Pa-3 PdAs2(100) on I41/amd HfSiO4(110)
functional: r²SCAN+rVV10
remark: this method failed a lab check: work of separation
work of separation: 0.383 J/m²

hexagonal Cr₂AlC(0001) deposited on hexagonal WC(112̄0)
functional: r²SCAN+rVV10
work of separation: 5.65 J/m²
shortest distance across: 2.26 Å
contact potential: -0.117 eV

β-Al0.25Ga1.75O3/β-Ga2O3 on β-Al0.5In0.25Ga1.25O3(001)
functional: a dielectric-dependent hybrid+SOC
electron barrier from the first layer into the second: -0.180 eV
calculated first layer's gap: 5.15 eV
calculated second layer's gap: 4.97 eV

cubic KBr(110)/cubic InP(110) junction
functional: r²SCAN+rVV10 with HSE06 band edges
valence offset (film less substrate): -2.20 eV
conduction offset (film less substrate): 1.94 eV

cubic ZnSe(111)A deposited on rhombohedral Sr₂NBr(0001), coincidence cell 2
functional: r²SCAN+rVV10
work of separation: 0.829 J/m²
shortest distance across: 2.42 Å
interface dipole: -0.955 eV

orthorhombic Ru₄Si₃(001) deposited on monoclinic Sr₂B₂O₅(001)
functional: r²SCAN+rVV10 with HSE06 band edges
remark: this method failed a lab check: a barrier's change between two metals on one substrate
electron barrier: 1.78 eV
hole barrier: 4.39 eV

cubic GeTe(110)/orthorhombic Y₃GaO₆(110) junction
functional: r²SCAN+rVV10 with HSE06 band edges
valence offset (film less substrate): 3.75 eV
conduction offset (film less substrate): -1.41 eV

Pbam Bi2Al4O9(010) on Pnnm OsSb2(110)
functional: r²SCAN+rVV10
work of separation: 0.417 J/m²
shortest distance across: 2.02 Å
interface dipole: -1.01 eV

tetragonal Ca₂ZnN₂(001)/tetragonal InGaAs₂(100) [zincblende (110)] junction
functional: r²SCAN+rVV10 with HSE06 band edges
valence offset (film less substrate): 0.294 eV
conduction offset (film less substrate): 1.33 eV

rhombohedral KLaS₂(101̄4) deposited on orthorhombic In₄Te₃(010)
functional: r²SCAN+rVV10
work of separation: 0.267 J/m²
shortest distance across: 2.80 Å
interface dipole: -1.16 eV

P63mc AlN(11-20) on Fm-3m Cs2TeCl6(100)
functional: r²SCAN+rVV10
work of separation: 0.293 J/m²
shortest distance across: 2.36 Å
interface dipole: 2.06 eV

monoclinic TaSb₂(101̄) deposited on tetragonal Ca₄As₂O(001)
functional: r²SCAN+rVV10 with HSE06 band edges
remark: this method failed a lab check: a barrier's change between two metals on one substrate
electron barrier: 1.13 eV
hole barrier: 0.732 eV

orthorhombic MoO₃(100)/trigonal HfS₂(0001) junction
functional: r²SCAN+rVV10 with HSE06 band edges
valence offset (film less substrate): -2.31 eV
conduction offset (film less substrate): -0.956 eV

Fm-3m NaF(100) on Pnnm OsAs2(101)
functional: r²SCAN+rVV10
work of separation: 0.410 J/m²
shortest distance across: 2.37 Å
interface dipole: -1.87 eV

trigonal GeO₂(101̄0) deposited on orthorhombic LaFeO₃(110)
functional: r²SCAN+rVV10
shortest distance across: 1.70 Å

Ba6 P3 Sb1 (I4̄2d, tetragonal)
functional: r2SCAN
bulk modulus: 27 GPa